Computed values

When BaAuMg2Si (I4mm) is calculated with GGA-PBEsol, the electron-phonon resistivity at 300 K is 17 μΩ cm.
When Pb2TeCl2 (P-3m1, trigonal) is calculated with GGA-PBEsol, the electron band mass is 0.28 m_0.
When Rb2CdZnF6 (Fm-3m, cubic) is calculated with HSE, the calculated lowest direct bandgap is 5.602 eV.
We ran GGA-PBEsol on Mg2Co3Ga (R-3m, rhombohedral) (-2% biaxial strain in the (0001) plane) (remark: without LO-TO splitting) and found that its ω_max(Γ) is 361 cm-1.
We ran DD-RSH-CAM on VCoSi (F-43m, cubic) and found that its calculated lowest direct bandgap is 1.607 eV.
When Ti3InSi2 (P4/mmm, tetragonal) is calculated with vdW-DF3-opt1, the density of states within about 0.2 eV of the Fermi energy is 0.658 states/eV per atom.
When Y3Cu2PdIn3 (P-62m) is calculated with HSE, the density of states within about 0.4 eV of the Fermi energy is 0.455 states/eV per atom, the G_Hill is 39.48 GPa, the Hill-averaged Young's modulus is 102.1 GPa, the second-order elastic constant C11 is 136.6 GPa, the second-order elastic constant C12 is 44.78 GPa and the second-order elastic constant C13 is 72.53 GPa.
When Ba2PCl (R-3m, rhombohedral) is calculated with PBE0@PBE, the calculated bandgap energy is 2.5 eV.
We ran r²SCAN on Cu2HgGeS2Te2 (Fmm2, orthorhombic) and found that its density of states within about 0.2 eV of the Fermi energy is 0.071 states/eV per atom.
We ran HSE03+SOC on MgSc2Ni (P4/mmm) and found that its calculated bandgap energy is 0.0 eV.
When MgZrIrGa (F-43m, cubic) is calculated with r²SCAN, the calculated lowest direct bandgap is 1.498 eV.
When CdSiBi2 (I-42d, tetragonal) (-1% uniaxial strain along [100]) is calculated with MS2, the calculated bandgap energy is 0.0 eV.
When HfZrAg10 (I4/mmm, tetragonal) is calculated with SCAN+rVV10, the density of states within about 0.4 eV of the Fermi energy is 0.488 states/eV per atom and the enthalpy of mixing ΔH_mix from the P4/mmm end members ZrAg5 and HfAg5 is -0.040 meV atom⁻¹.
We ran DFT-LDA on Ga2In2Te5Se (Cm, monoclinic) and found that its calculated bandgap energy is 0.2 eV.
When MgScIrGe (F-43m) is calculated with DFT-LDA, the calculated lowest direct bandgap is 0.702 eV.
When Mn2FeNi (Pmm2, orthorhombic) (at 2 GPa) is calculated with HSE, the frequency of the lowest Γ-point optical mode (negative values denote imaginary frequencies) is 148.3 cm-1.
When Pb2GeSi5 (P3m1, trigonal) is calculated with r²SCAN, the formation energy is 0.3 eV atom⁻¹.
When GeSi5C2 (Pmm2) is calculated with DFT-LDA (remark: without LO-TO splitting), the ω_max(Γ) is 662 cm-1.
When YbNi4Zn (F-43m, cubic) is calculated with GGA-PBEsol, the formation energy is -0.3 eV atom⁻¹.
When Cu3BiS4 (P-43m, cubic) is calculated with PET-OMAD-S (machine-learned potential), the formation energy is -0.3 eV atom⁻¹.
When CaLa2O4 (Fd-3m, cubic) is calculated with r²SCAN, the cell volume per atom is 19 A^3/atom.
We ran r²SCAN on Ge2BiGaSe5 (Cm, monoclinic) (on the lattice of Ge2BiSbSe5) and found that its frequency of the lowest Γ-point optical mode (negative values denote imaginary frequencies) is -138.3 cm-1.
When Zr3NbC2N2 (P-6m2) is calculated with DFT-LDA, the density of states within about 0.2 eV of the Fermi energy is 0.362 states/eV per atom.
We ran HSE on GdAgTe2 (P-421m, tetragonal) and found that its formation energy is -1.1 eV atom⁻¹.